DFT results

Within r2SCAN+rVV10, the reaction PhCOOH → C7H5O2* + H* (by O-H scission; PhCOOH = benzoic acid) on OH-terminated amorphous HfO2 (6.7 OH nm⁻²) (simulation cell cross-section 1.19 nm²) (remark: one patch of a glass that a learned potential made; other bonds change too) is found to have a length of the new H-O bond in the product of 0.98 Å and a length of the new O-Hf bond in the product of 2.26 Å.